Computed values

* La₂TeSeCl₂ [Pmm2, No. 25]: r2SCAN (remark: doubtful: it includes the strain energy of another functional's geometry) energy relative to the composition-weighted average of LaSeCl and LaTeCl in their Pmmn forms 29.36 meV atom⁻¹